DFT results

When ScSr2O3Cl(100) [P4/nmm] (6.1 Å thick film) is calculated with DFT (r2SCAN), the ionization energy is 4.38 eV. We ran HSE06+D3 on a sheet of ZrSn3Se8 [P2/m] (1 layer) and found that its ionization energy is 6.44 eV.